First-principles data

(0001) face of ruthenium with 25% of its hcp hollows filled by oxygen in a 2×2 superstructure, surface Ru atom (bonded to 9 Ru, and to Cl of the adsorbate; 1.2 Å below the adsorbate-free surface's top heavy atom; one of 3 alike) beside reacted WOCl4 (split into Cl3OW (on O and Ru) and Cl (on Ru)), at a coverage of 0.99/nm² / RPBE ΔSCF on r²SCAN+rVV10 geometries (remark: its lab check passed, but had no case like this; other products may be lower) / Fermi-referenced Ru 3d5/2 XPS binding energy calibrated to a single measured peak 279.69 eV / Ru 3d5/2 chemical shift referenced to the substrate's own Ru 3d5/2 line -0.31 eV
RuAl(110) (clean surface), surface Ru atom (bonded to H, 6 Al and 4 Ru, and to C of the adsorbate; level with the adsorbate-free surface's top heavy atom) beside reacted SiMe3(NHSiMe3) (split into C5H16NSi2 (on Ru) and CH3 (on Ru)), at a coverage of 1.00/nm² / PBEsol ΔSCF on r²SCAN+rVV10 geometries (remark: its lab check passed, but had no case like this; its calibration, in a metal, may not carry over; other products may be lower) / Fermi-referenced Ru 3d5/2 XPS binding energy calibrated to a single measured peak 278.81 eV